Calculated properties

Q: What does DFT-PBE give for Na₄HI₃ (Pm-3m, cubic)?
A: The incompressibility is 15 GPa.

Task: estimate the PET-OMat-S (machine-learned potential) result for WMoC (P3m1, trigonal).
Answer: incompressibility 279 GPa